Calculated properties

Formula, Case, Functional, Largest carbon–ruthenium–phosphorus bond angle [degrees]
gaseous Ru(CO)3(PH3)⁻, "doublet, anion of: tricarbonyl(phosphine)ruthenium", ωB97X-D3(BJ), 115